Calculated properties

Within SevenNet-l3i5 (machine-learned potential), monoclinic C4 Ge1 Si3 Sn2 (Cm) (+2% biaxial strain parallel to (001)) is found to have a strain energy of 9.404 meV atom⁻¹ and a half-trace of the in-plane stress tensor (compression negative) of 4.967 GPa.

cubic Ag1 Cu2 Sn1 (F-43m) was studied in PBEsol, where its density of states within about 0.2 eV of the Fermi energy equals 0.223 states/eV per atom and its average electron speed at the Fermi level equals 11.93 10⁵ m/s.

Within rSCAN, tetragonal Fe3 Pt3 Sc1 Ta1 (P-4m2) (+2% biaxial strain parallel to (001)) is found to have a net magnetization of 0.73 μ_B/atom.

tetragonal In1 P2 Ti1 (P4/mmm) was studied in r²SCAN, where its average volume per atom equals 18.5 Å³ per atom.

Within r²SCAN, SnGeTe2 (C2/m) (+1.5% biaxial strain in the (100) plane) is found to have a theoretical band gap E_g of 0.24 eV.

Measurements on FeSi0.5Ge0.5 (alloy, P213) find a saturation moment per atom of 0.1 μB (polycrystal, spontaneous moment). Within PBE, monoclinic Fe2 Ge1 Si1 (P21) is found to have a net magnetization of 0.50 μ_B/atom.

Within HSE06, cubic Mo1 O1 S1 (F-43m) is found to have a net magnetization of 0.67 μ_B/atom.

orthorhombic Al1 Hf1 Lu1 Nb1 (Pmm2) was studied in PBEsol, where its density of states within about 0.2 eV of the Fermi energy equals 1.293 states/eV per atom and its average electron speed at the Fermi level equals 2.535 10⁵ m/s.